Computed values

Ga_Hf near the a-HfO₂/a-InGaZn₄O₇ interface, a-HfO₂ side, 1.0 Å from interface 1, site with 7 O nearest neighbors by HSE06 (remark: one site in one model; a metastable level; the glass itself may hold the carrier; this method missed its lab check) -> transition level above valence band of amorphous InGaZn4O7 (0/-1) 0.53 eV, transition level below conduction band of amorphous InGaZn4O7 (0/-1) 1.94 eV, transition level above valence band of amorphous HfO2 (0/-1) 0.26 eV, transition level below conduction band of amorphous HfO2 (0/-1) 5.29 eV
interstitial oxygen near the interface between amorphous Al₂O₃ and the underlying amorphous InGaZn₄O₇, 0.3 Å inside a-Al₂O₃ from interface 2, Al coordination number 3 (q = 0) and 3 (q = -2) by r2SCAN (remark: one site in one model; a metastable level in HSE06; the defect moves or rebonds away from this site; not converged with the cell's size; the same calculation in HSE06 missed its lab check) -> transition level above valence band of amorphous InGaZn4O7 (0/-1) 0.74 eV, transition level above valence band of amorphous InGaZn4O7 (-1/-2) 0.61 eV